monoclinic C2 N4 Sr1 Zn1 (P2₁/m, no. 11), substitutional Se on the N site (site 2 of 3), sublattice concentration 1/16
functional: HSE06 hybrid DFT
computed largest energy gap near the Fermi level: 1.667 eV
computed ε(lowest unoccupied) − ε(highest occupied): 1.667 eV
cell spin magnetic moment: 1 μB
largest on-site spin moment: 0.210 μB

tetragonal Pd1 Pt2 Zn4 (I4/mmm, no. 139), neutral Pd-site vacancy, supercell size: 28 atoms
functional: HSE06 hybrid DFT
N(E) within ~0.4 eV of EF: 0.205 states/eV per atom

Ca6Pd2Ge (P-62m), (10-10) surface, 13.4 Å film
functional: r2SCAN meta-GGA
surface formation energy: 0.58 J/m2

orthorhombic Cu2 La2 O5 (Pbam, no. 55), substitutional Na on the La site, sublattice concentration 1/8
functional: HSE06 hybrid DFT
remark: doubtful: it includes the strain energy of another functional's geometry
energy of substitution: 5.02 eV

orthorhombic Cu2 Y1 Zn1 (Pnma, no. 62)
functional: DFT (PBEsol)
Debye temperature derived from elastic moduli: 294.4 K

Y2Pt6Si (R-3m)
functional: DFT (PBEsol)
N(E) within ~0.4 eV of EF: 0.346 states/eV per atom

Au4AlP10 (R3m), neutral P vacancy (site 3 of 4), 30-atom cell
functional: DFT (PBEsol)
N(E) within ~0.4 eV of EF: 0.220 states/eV per atom

rhombohedral ordered Sn₀.₈Ge₀.₂Te(112̄0) surface (R3̄m, no. 166), 4.4 Å thin film
functional: mBEEF
electron affinity (EA): 3.96 eV

Cr2 V3 W6, (110)-cut slab, slab thickness of about 8 Å, indexed in the ordered cell, Cr atoms nearest the surface replaced with Mo
functional: vdW-DF3-opt2
N(E) within ~0.2 eV of EF: 0.814 states/eV per atom

Sr2Ag2In (C2/c), (010) surface, 6.1 Å film
functional: DFT-LDA
remark: doubtful
N(E) within ~0.2 eV of EF: 0.518 states/eV per atom

orthorhombic Al2 Sr1 Te4 (Cccm, no. 66), substitutional Sn on the Al site, sublattice concentration 1/8
functional: DFT (PBEsol)
energy of substitution: 1.18 eV

Sc2MnS4 (Fd-3m), neutral S vacancy, 28-atom cell
functional: B1WC
remark: not the ground state; doubtful: the moment doesn't fit the electron count, so bands are partly filled on this k-mesh
computed largest energy gap near the Fermi level: 1.487 eV
computed ε(lowest unoccupied) − ε(highest occupied): 0.000 eV
cell spin magnetic moment: 18.5 μB
largest on-site spin moment: 4.398 μB